DFT results

Within LAK with a full core hole on r2SCAN geometries, an O atom (neighbours Ga at 1.83 Å (which has 4 O), Ga at 1.84 Å (4 O), Zn at 2.03 Å (4 O)) in amorphous InGaZnO4 with a low mass density of 4.75 g cm⁻³ (pristine, quenched model 2, 1 eV broadening, energies calibrated against the measured ZnO peak) (remark: such values missed their lab check; a learned potential made the glass) is found to have an onset of the O K-edge absorption (where the cross-section reaches 0.25 Mb) of 532.65 eV, a centroid of the O K-edge absorption (over 528 to 548 eV) of 538.40 eV and a peak energy of the O K-edge absorption (the only peak) of 534.9 eV.